Crystal; Space group; Case; Method; Remark; Result
Ba₂NbTiO₆ (barium niobium titanium oxide); P4/mmm; -; SevenNet-0 (machine-learned potential); -; "G_Hill 82.07 GPa; isotropic Young's modulus in the Voigt–Reuss–Hill (VRH) scheme 209.7 GPa; C11 267.5 GPa; C12 100.7 GPa; C13 103.4 GPa; C33 262.5 GPa"
AlGaP₂ (aluminum gallium phosphide); P4̄m2; superlattice with a 1 + 1 repeat; DFT (PBE); -; "G_Hill 49.11 GPa; isotropic Young's modulus in the Voigt–Reuss–Hill (VRH) scheme 122.2 GPa; Hill-averaged Poisson ratio 0.245; empirically estimated Vickers hardness 7.416 GPa; longitudinal sound velocity v_l (polycrystalline) 6.784 km s⁻¹; shear sound speed (polycrystalline) 3.945 km s⁻¹"
Pb2Cd2Se2TeS; Pm; 1 + 1 superlattice; PET-OMAD-S (machine-learned potential); -; "G_Hill 14.51 GPa; isotropic Young's modulus in the Voigt–Reuss–Hill (VRH) scheme 39.40 GPa; Hill-averaged Poisson ratio 0.357; longitudinal sound velocity v_l (polycrystalline) 2.924 km s⁻¹; shear sound speed (polycrystalline) 1.378 km s⁻¹; Debye temperature derived from elastic moduli 155.9 K"
RuRhCoNi; Pm; 1 + 1 superlattice; PET-OMat-S (machine-learned potential); -; "G_Hill 104.9 GPa; isotropic Young's modulus in the Voigt–Reuss–Hill (VRH) scheme 271.6 GPa; Hill-averaged Poisson ratio 0.294; longitudinal sound velocity v_l (polycrystalline) 5.832 km s⁻¹; shear sound speed (polycrystalline) 3.148 km s⁻¹; Debye temperature derived from elastic moduli 449.5 K"
Ti₂NbVSi₃Pd; Pmm2; superlattice with a 1 + 1 repeat; PET-OMAD-S (machine-learned potential); doubtful: it relaxed to a cell whose proportions differ from the given one's by over 8%; "G_Hill 58.89 GPa; isotropic Young's modulus in the Voigt–Reuss–Hill (VRH) scheme 157.8 GPa; ω_max(Γ) of the simulation cell 385.6 cm^-1; Hill-averaged Poisson ratio 0.339; longitudinal sound velocity v_l (polycrystalline) 6.188 km s⁻¹; shear sound speed (polycrystalline) 3.052 km s⁻¹"
InGaNAs; Pm; superlattice with a 1 + 1 repeat; MACE-MPA-0 (machine-learned potential); -; "G_Hill 25.29 GPa; isotropic Young's modulus in the Voigt–Reuss–Hill (VRH) scheme 67.85 GPa; Hill-averaged Poisson ratio 0.342; empirically estimated Vickers hardness 3.818 GPa; longitudinal sound velocity v_l (polycrystalline) 4.240 km s⁻¹; shear sound speed (polycrystalline) 2.080 km s⁻¹"
Ta₂NbCrP₄ (tantalum niobium chromium phosphide); Pmm2; superlattice with a 1 + 1 repeat; PET-OMat-S (machine-learned potential); -; "G_Hill 105.6 GPa; isotropic Young's modulus in the Voigt–Reuss–Hill (VRH) scheme 266.2 GPa; Hill-averaged Poisson ratio 0.260; longitudinal sound velocity v_l (polycrystalline) 6.146 km s⁻¹; shear sound speed (polycrystalline) 3.501 km s⁻¹; Debye temperature derived from elastic moduli 467.8 K"
In₄Al₂PNSb₄; P4̄m2; superlattice with a 1 + 1 repeat; PET-MAD-S 1.6 (machine-learned potential); -; "G_Hill 25.69 GPa; isotropic Young's modulus in the Voigt–Reuss–Hill (VRH) scheme 67.08 GPa; Hill-averaged Poisson ratio 0.306; empirically estimated Vickers hardness 3.879 GPa; longitudinal sound velocity v_l (polycrystalline) 4.185 km s⁻¹; shear sound speed (polycrystalline) 2.215 km s⁻¹"